{"compound": "Rb₂SeF₄Br₂", "space_group": "I4/mmm", "method": "PBEsol", "ΔE_f [eV per atom]": -1.89}